First-principles data

Crystal  Space group  experimental value  Theory  Result
cubic Ba2 Mo1 O6 Zn1  Fm-3m  -  DFT-r2SCAN  r2SCAN gap without SOC 2.58 eV
Tl2ScP2S7  C2  -  r²SCAN+rVV10  VBM-referenced center of mass of the occupied S 3p partial DOS -2.36 eV
NaBa2Ni3O6  C2/m  -  r²SCAN+U  Pugh ratio (K/G) 2.18; longitudinal sound velocity 4.97 km s⁻¹; transverse sound velocity 2.65 km s⁻¹; Debye velocity 2.96 km s⁻¹; Debye temperature θD 366 K; minimum lattice thermal conductivity 0.99 W/mK
cubic As1 Fe2  F-43m  As1 Fe2 (P4/nmm): ordered moment 1.28 μB (for Fe, 290 K, Fe I site)  DFT-r2SCAN  maximum local spin magnetic moment μ_spin within a sphere 2.81 Bohr magnetons
monoclinic Cu3 Pd2  C2/m  -  DFT-r2SCAN  electronic DOS at the Fermi energy 0.31 per eV per atom
tetragonal Ca2 Ge3 Pt4 Y1  P-4m2  -  DFT-r2SCAN  partial DOS of Ca 3d states at EF per eV and Ca atom 0.30; partial DOS of Y 4d states at EF per eV and Y atom 0.50; partial DOS of Pt 5d states at EF per eV and Pt atom 0.32; partial DOS of Ge 4s states at EF per eV and Ge atom 0.046; partial DOS of Ge 4p states at EF per eV and Ge atom 0.42
orthorhombic Ag2 Ba1 S4 V1  I222  -  DFT-r2SCAN  elastic constant C11 82.3 GPa; elastic constant C12 38.0 GPa; elastic constant C13 29.4 GPa; elastic constant C22 52.6 GPa; elastic constant C23 23.8 GPa; elastic constant C33 58.5 GPa
monoclinic F4 Xe1  P2_1/c  -  r²SCAN+rVV10 shifted to the HSE06 gap  nb(589 nm) 1.56; index of refraction at 589 nm along a principal axis tilted 16° from a 1.85; n (λ = 589 nm, E at 15° to c) 1.96
cubic Cl6 Cr1 Fr2 Na1  Fm-3m  -  r²SCAN+U+rVV10  conduction-band density-of-states effective mass 2.1 m₀; effective conduction band density of states (300 K) 7.5e+19 cm^-3; separation between the lowest conduction band and the next one of the same spin 0.16 eV; effective mass of a hole (m*h) 5.5 m₀; valence-band density-of-states effective mass 12 m₀; effective DOS Nv (T = 300 K) 1.1e+21 cm^-3
MnPt9Sn2  P4/mmm  -  DFT-r2SCAN  Mn 3d orbital occupancy per atom 5.4; band center ε_3d − EF of occupied Mn states -2.77 eV; Pt 5d orbital occupancy per atom 9.0; band center ε_5d − EF of occupied Pt states -3.37 eV; Sn 5s orbital occupancy per atom 1.4; band center ε_5s − EF of occupied Sn states -8.05 eV
hexagonal Ba1 Ga1 In1  P-6m2  -  DFT-r2SCAN  real permittivity ε′ at 633 nm 2.0; dielectric loss factor ε″ at 633 nm wavelength 6.1
hexagonal C2 Cu1 Sn1 Zr4  P-6m2  -  DFT-r2SCAN  theoretical band gap 0.00 eV